According to a mean-field microkinetic model on r²SCAN+rVV10//rev-vdW-DF2 (worse than guessing on published processes), [RhCl(PF₃)₂]2 + HCOOH thermal ALD of Rh on an Rh(100) substrate (doses: 10 Pa for 2 s then 100 Pa for 10 s, with 5 s purges) (remark: this model missed its lab check; no growth of Rh; that may be false, as this functional puts deposition too far uphill) has a net GPC (Rh, 100 °C) of 0.083 atoms/nm².